Simulation summary

crystal  space group  theory  result
SrMg₅Au₂  Immm  DFT (r2SCAN)  σ_abs/V for a small spherical nanoparticle in water at λ = 400–700 nm 21 μm²/μm³; σ_abs/V for a small spherical nanoparticle in water at λ = 700–1350 nm 3.7 μm²/μm³
Y₄NiPd  C2/c  DFT (r2SCAN)  electronic density of states at the Fermi level N(E_F) 1.05 per eV per atom
Ca3AuSi2  P21/c  DFT (r2SCAN)  closest Au–Si contact distance 2.45 Å; NN Si–Si separation 2.49 Å; closest Ca–Si contact distance 2.93 Å
trirutile LiFe₂F₆  P4₂nm  r²SCAN+U  bulk elastic modulus 80 GPa